Calculated properties

crystal  system  theory  remark  lower end of the band's harmonic frequency range [cm⁻¹]  max. harmonic freq. in the band [cm⁻¹]  harmonic wavenumber for polarization perpendicular to the surface [cm⁻¹]  harmonic vibrational wavenumber for polarisation in the surface plane [cm⁻¹]
a-SiO₂ (4.1 OH/nm²)  band of the bend of OH bonded to Si (mixed with the Si-O stretch of OH bonded to Si; motion of the slab's own bonds; the highest in wavenumber of 3 such; 2 modes per cell) at the reacting site before the step O-H* + O-Si(nPr)Cl2* → (O)2Si(nPr)Cl* + HCl (earlier: Si(nPr)Cl3 binds at O-H and loses Cl as HCl), in-plane cell area of 1.5 nm²  r2SCAN+rVV10  such values missed their lab check in r2SCAN+rVV10; one small patch, and a learned potential made the glass  1027  1052  1029  1044